First-principles data

1. (111) L12 Ir3Ti surface (space group Pm-3m), 4.4 Å film: r2SCAN+rVV10 (remark: doubtful) average DOS within approximately ±0.2 eV of the Fermi level 0.663 states/eV per atom
2. (001) VTiGe surface (space group Pnma), 8.0 Å film: DFT-PBEsol average DOS within approximately ±0.2 eV of the Fermi level 1.053 states/eV per atom